First-principles data

According to PBE force theorem, Monte Carlo, MgNiO2 (P4/mmm) (transition: Néel) has an antiferromagnetic ordering temperature T_N (force theorem) of 673 K.